Computed values

Task: estimate the r2SCAN result for O segregant at the N-terminated Mo(110)/WC-type TaN(0001) coincidence interface (solute coverage 1 atom per 1.05 nm², 15:14 coincidence cell, 0.4° rotation, TaN strained 1.4% and -0.7%) (remark: not checked against measurements; an idealized interface, with no sites tried inside the TaN; the fracture surfaces are metastable; the host has moments that may be an artifact).
Answer: free-surface segregation energy from an interstitial site in bulk Mo (negative if bound) (solute on the Mo fracture surface) -4.68 eV

Task: estimate the ωB97M-V//PBE0-D3(BJ) result for the gas-phase reaction Ru(EtCp)Me(CO)2 + NH3 → RuMe(NH2)(CO)2 + EtCpH (remark: not checked against measurements).
Answer: reaction enthalpy at 298 K 224.5 kJ/mol, Gibbs energy of reaction at 298 K and 1 bar 209 kJ/mol, Gibbs energy of reaction at 500 K and 1 bar 198 kJ/mol and Gibbs energy of reaction at 700 K and 1 bar 188 kJ/mol

Q: What does rev-vdW-DF2//r2SCAN+rVV10 give for the reaction [C5H14NSi]* + SiH2I2 → I* + [C5H14NSi]SiH2I* at a full inhibitor layer of (dimethylamino)trimethylsilane (bound by SiMe3(NMe2) → SiC5H14N* + ½ H2; 2.0 per nm²) on bare W(110) (1.48 nm² cell) (remark: not checked against measurements)?
A: The transition-state energy (relative to the separated reactants) is 0.21 eV and the activation barrier (from the adsorbed state) is 0.60 eV.

Task: estimate the r2SCAN on r2SCAN+rVV10 geometries result for an O atom (bonded to C, and to Si of the surface) of intact adsorbed tBuCOOH on dehydrated amorphous SiO₂ with strained, exposed Si sites and 1.4 free OH/nm² (adsorption density 0.69 nm⁻²) (remark: one small patch, and a learned potential made the glass; the surface is metastable, as it has a lower form; at best metastable, as a reacted form is lower).
Answer: Bader charge of O (ground state) -1.32 e, Bader charge of O (with the core hole, counting its charge) -0.77 e and adsorbate's gain of Bader electrons with the core hole (which overstates the charge transfer) 0.14

Q: What does r2SCAN give for a Zn atom (bonded to 4 O at 1.95 to 2.04 Å) in In-Ga-Zn oxide (amorphous, 1:1:2 metal atomic ratio) (no defects, quench #4) (remark: such values missed their lab check; a learned potential made the glass)?
A: The quadrupole coupling C_Q of ⁶⁷Zn is 17.4 MHz and the field-gradient asymmetry η is 0.56.

Q: What does HSE06 (partly with r2SCAN force constants) + T-matrix and Boltzmann transport give for substitutional F on the N site in gallium nitride (q = +2, defect density 1×10²⁰ cm⁻³, without phonon-carrier scattering, orientational average) (remark: the same calculation in r2SCAN missed its lab check on dopants that give free carriers)?
A: The lattice thermal conductivity at 300 K (with only the defect's mass change) is 238 W/(m K).

Task: estimate the dielectric-dependent range-separated hybrid r2SCAN result for Ti on W's site beside an adatom of H in free-standing monolayer 2H-WSe2 (remark: depends on the cell's size; the same atoms are lower as another defect; such values missed their lab check).
Answer: transition level above valence band (+1/0) 0.12 eV, transition level below conduction band (+1/0) 2.45 eV and transition level relative to the vacuum level (+1/0) -5.64 eV

Q: What does r2SCAN+rVV10//rev-vdW-DF2 give for the reaction Ru(CH3CH)Cp(CO)2* → RuCp(CO)2* + CH3CH* on Ru(10-11) (remark: the same calculation in rev-vdW-DF2 missed its lab check; the barrier may be far too high, as the path may not begin at the reactant's lowest pose)?
A: The activation barrier from the adsorbed reactant is 0.59 eV.

Q: What does rev-vdW-DF2//r2SCAN+rVV10 give for the reaction BuCCH → C6H9* + H* (by C-H scission, on the surface's metal atoms; BuCCH = 1-hexyne) on clean (100) surface of TiN (A = 1.16 nm² per cell) (remark: not checked against measurements)?
A: The reaction energy (from the separated reactants to the adsorbed products, with the surface annealed) is -0.25 eV.

Q: What does PBEsol give for randomly placed H atoms on N sites in W2N (I41/amd) (12.0 per 100 lattice sites, or 36% of the N sites)?
A: The root-mean-square displacement of the atoms from their lattice sites is 0.08 Å and the largest principal strain against the perfect crystal at equal volume (in any cell, uncertain by up to 2 points) is 2.1 %.

Task: estimate the BEEF-vdW on rescaled rev-vdW-DF2 geometries result for diffusion of subsurface H toward the stepped Mo(321) surface (most weakly bound atom of a 14.4 atoms/nm² H adlayer (8 per cell), the rest remaining adsorbed, from its most stable site at a depth of 2.15–4.3 Å to its most stable subsurface site within 2.15 Å of the surface) (remark: not checked against measurements).
Answer: overall barrier (without zero-point energy) 0.27 eV

Task: estimate the ωB97M(2)//PBE0-D3(BJ) result for the gas-phase reaction Ta(NMe2)5 + H2 → TaH(NMe2)4 + HNMe2 (remark: not checked against measurements).
Answer: reaction enthalpy at 298 K 59.3 kJ/mol